{"formula": "reaction Cu(P(CH3)3)(Cp)* → Cu(Cp)* + P(CH3)3* on Al-terminated θ-CuAl2(001) precovered with 16.4 H per nm²", "case": "1.83 nm² cell", "xc": "harmonic transition-state theory on RPBE//rev-vdW-DF2", "remark": "the surface itself rearranges; the layer rearranges into a higher form than its reference, and a lower one may exist; may include a further rebuilding of the surface; may be too fast, as any rise to the separated fragments isn't counted", "common logarithm of the reaction probability per surface collision from the gas phase at 300 °C, layer blocking not included": -18.8}
{"formula": "reaction Si2H6* → 2 SiH3* on Si-terminated tetragonal WSi2(112) precovered with 8.0 Cl per nm²", "case": "1.24 nm² cell", "xc": "harmonic transition-state theory on r²SCAN+rVV10//rev-vdW-DF2", "remark": "the same calculation in rev-vdW-DF2 missed its lab check on clean surfaces' barriers; the layer has a lower arrangement that the search missed; the surface itself rearranges; may include a further rebuilding of the surface; no saddle, and the path may rise further", "common logarithm of the reaction probability per surface collision from the gas phase at 300 °C, layer blocking not included": -23.4}
{"formula": "the reaction Rh(acac)(CO)2* → Rh(CO)2* + acac* on Rh(111) precovered with 5.1 C2H5 per nm²", "case": "1.57 nm² cell, acac: acetylacetonate", "xc": "harmonic transition-state theory on RPBE//rev-vdW-DF2", "remark": "the barrier may be too high, as the path starts above the reactants' lowest state; a lower path may have been missed; may be too fast, as any rise to the separated fragments isn't counted", "common logarithm of the reaction probability per surface collision from the gas phase at 300 °C, layer blocking not included": -49.1}
{"formula": "the reaction TaF5* → TaF4* + F* on Si-terminated TaSi2(10-12) precovered with 17.7 Ta per nm²", "case": "1.53 nm² cell", "xc": "harmonic transition-state theory on rev-vdW-DF2", "remark": "this method missed its lab check on clean surfaces' barriers; the layer has a lower arrangement that the search missed; the surface itself rearranges; a lower path, on which other bonds change too, may exist; may be too fast, as any rise to the separated fragments isn't counted", "log10 of the reactive sticking coefficient at 300 °C": 0.0}
{"formula": "N2O* → NO* + N* step on the (0001) facet of Ru precovered with 0.6 p-cymene per nm²", "case": "1.59 nm² cell, cymene: p-cymene", "xc": "harmonic transition-state theory on r²SCAN+rVV10//rev-vdW-DF2", "remark": "the same calculation in rev-vdW-DF2 missed its lab check on clean surfaces' barriers; any barrier to entering the layer is left out", "common logarithm of the reaction probability per surface collision from the gas phase at 300 °C, layer blocking not included": 0.0}
{"formula": "reaction Mo(PhEt)2* → Mo(PhEt)* + PhEt* on Mo(110) precovered with 4.6 NH per nm²", "case": "1.75 nm² cell, PhEt: ethylbenzene", "xc": "harmonic transition-state theory on RPBE//rev-vdW-DF2", "remark": "the path may rise further; any barrier to entering the layer is left out; only an estimate, as no saddle converged; may be too fast, as any rise to the separated fragments isn't counted", "common logarithm of the reaction probability per surface collision from the gas phase at 300 °C, layer blocking not included": -26.7}
{"formula": "the reaction Co(CO)4* → Co(CO)3* + CO* on Co/Si-terminated CoSi(100) precovered with 2.6 N(CH3)2 per nm²", "case": "1.17 nm² cell", "xc": "harmonic transition-state theory on RPBE//rev-vdW-DF2", "remark": "the barrier may be too high, as the path starts above the reactants' lowest state; the saddle is mainly another motion than the bond's breaking; may be too fast, as any rise to the separated fragments isn't counted", "common logarithm of the reaction probability per surface collision from the gas phase at 300 °C, layer blocking not included": -5.1}
{"formula": "the reaction TiBr4* → TiBr3* + Br* on Si-terminated C54-TiSi2(111) precovered with 3.7 N(CH3)2 per nm²", "case": "1.36 nm² cell", "xc": "harmonic transition-state theory on rev-vdW-DF2", "remark": "this method missed its lab check on clean surfaces' barriers; the surface itself rearranges; the layer rearranges into a higher form than its reference, and a lower one may exist; the barrier may be far too high, as the top wasn't joined to the reactant; no saddle, as the path falls straight to the products; may be too fast, as any rise to the separated fragments isn't counted", "common logarithm of the reaction probability per surface collision from the gas phase at 300 °C, layer blocking not included": -9.9}